Computed values

We ran transition-state theory on r2SCAN+rVV10 on MoCl5 adsorbed on a full inhibitor layer of bis(dimethylamino)dimethylsilane (bound by SiMe2(NMe2)2 + H* → SiC4H12N* + C2H7N; 3.1 per nm²) on amorphous Ta2O5 with 4.7 OH per nm² (1.27 nm² cell) (remark: not checked against measurements; one patch of a glass that a learned potential made; the adsorbed precursor is ionized, so this holds only at about one per cell; the slab has a lower form; with estimated vibrations) and found that its log10(A_des / s⁻¹) for molecular desorption at 400 °C is 16.5.

When H2 adsorbed on a full inhibitor layer of trimethoxy(propyl)silane (bound by Si(nPr)(OMe)3 + H* → SiC5H13O2* + CH4O; 2.5 per nm²) on amorphous HfO2 with 6.7 OH per nm² (1.19 nm² cell) is calculated with transition-state theory on r2SCAN+rVV10 (remark: this method missed its lab check on layers' densities and losses; one patch of a glass that a learned potential made; the reference surface relaxed to a lower form), the log10(A_des / s⁻¹) for molecular desorption at 250 °C is 11.6, the log10 of the rate coefficient for molecular desorption in s⁻¹ at 150 °C is 12.1, the log10 of the rate coefficient for molecular desorption in s⁻¹ at 250 °C is 12.0, the log10 of the rate coefficient for molecular desorption in s⁻¹ at 350 °C is 11.9 and the log10 of the rate coefficient for molecular desorption in s⁻¹ at 450 °C is 11.8.

When H2 adsorbed on methylated amorphous SiO2 (a model of SiOCH), with 2.8 Si-CH3 and 1.4 OH per nm², carrying the product of O-H* + Ru(dmbd)(CO)3 → O-Ru(CO)3(dmbd·H)* (1.45 nm² cell) is calculated with transition-state theory on r2SCAN+rVV10 (remark: not checked against measurements; one patch of a glass that a learned potential made; the slab may have a lower form), the log10(A_des / s⁻¹) for molecular desorption at 250 °C is 12.6, the log10 of the rate coefficient for molecular desorption in s⁻¹ at 150 °C is 12.8, the log10 of the rate coefficient for molecular desorption in s⁻¹ at 250 °C is 12.8, the log10 of the rate coefficient for molecular desorption in s⁻¹ at 350 °C is 12.7 and the log10 of the rate coefficient for molecular desorption in s⁻¹ at 450 °C is 12.7.